## bare Cu2O(111), surface Cu atom (bonded to O, and to O of the adsorbate; 0.6 Å below the adsorbate-free surface's top heavy atom) beside intact adsorbed iPrOH, coverage 0.81 per nm²
HSE06 ΔSCF on r2SCAN+rVV10 geometries results
remark: its lab check passed, but had no case like this; another termination may be more stable; the surface is metastable, as it has a lower form; includes a rearrangement of the slab; its calibration, in a metal, may not carry over; less sure for a transition metal in a compound
E_B(Cu 2p3/2) (adsorbate-free surface E_vac = 0, calibrated to one experimental line): 937.77 eV

## pristine copper (111) substrate, surface Cu atom (bonded to 9 Cu, and to Al of the adsorbate; level with the adsorbate-free surface's top heavy atom; one of 2 alike) beside intact adsorbed AlMe2(OiPr), 0.67 nm⁻² coverage
RPBE ΔSCF on r2SCAN+rVV10 geometries results
remark: its lab check passed, but had no case like this
Cu 2p3/2 core-level binding energy (CLBE, Fermi-level reference, aligned to one measured peak): 932.73 eV
binding energy offset of the copper 2p3/2 photoemission peak from the substrate's own peak: -0.08 eV